DFT results

compound	symmetry	system	method	remark	calculated E_gap [eV]
IrCo3Te8	C2/m, monoclinic	isolated sheet, 2 layers	DFT-HSE06	-	0.00
bismuth indate	Pna2_1, orthorhombic	(100) surface plane, 6.0 Å film	HSEsol	-	3.66
Zr3PdPtNiAl3	P-6, hexagonal	-	DFT-HSE06	-	0.00
WPd2	Immm	(100) surface, 6.9 Å film	DFT-PBEsol	-	0.00
NbSn2Te3SSe2	Cm, monoclinic	-	HSE06+D3(BJ)	-	0.00
VSnGe	P3_212, trigonal	-	MGGAC	-	0.00
CsGeBiBr6	P312, trigonal	(11-20) surface plane, 3.6 Å film	HSE12s	-	3.24
Zr3Ni	Cmcm, orthorhombic	(100) surface plane, 8.0 Å film	DFT-HSE06	-	0.00
Ag3BrI2	Imm2, orthorhombic	(010) surface plane, 6.7 Å film	DFT-HSE06	doubtful	3.11
Zr3Hf2TiGe2P	Amm2, orthorhombic	-	DFT-r2SCAN	-	0.00
Ca2FeMoO6	P2_1/c, monoclinic	-	DFT-HSE06	doubtful	0.00
MgIn8	I4/mmm	(001) surface, 4.9 Å film	r2SCAN+SOC	-	0.00
ordered InGaTe1.5S1.5	Cm, monoclinic	-	HSEsol	-	0.88
Ag6Cu3Al2In	C2/m	-	r2SCAN+D3(BJ)-ATM	-	0.00
WSi2C3	-	slab cut parallel to the (010) plane, about 14 Å thick (on the ordered crystal's own axes)	HISS	-	0.00
Ru3NiAl6	Amm2	(010) surface, 8.6 Å film	DFT (LDA)	-	0.00